{"formula": "nitrogen-containing SiO2 on the (110) surface of silicon", "case": "Si atom (bonded to 3 Si at 2.34 to 2.37 Å; 0.0 Å from the defect's centre; 0.4 Å into the Si from the interface) at a Si dangling bond (backed by three Si, a centre of the Pb family) (charge -1; 0.4 Å into the Si from the interface) in a stack", "xc": "PBEsol ΔSCF on HSE06 geometries", "remark": "atoms' shifts narrowly missed their lab check; one small model of the interface; the frozen core made Si's shifts 12% too large in test molecules", "Si 2p core-level shift (CLS) referenced to the same atom in the defect-free cell [eV]": -1.29, "Si 2p binding-energy shift excluding final-state screening, vs. the same atom with no defect [eV]": -1.01, "final-state (screening) contribution to the Si 2p binding energy shift relative to the same atom in the defect-free structure [eV]": -0.28}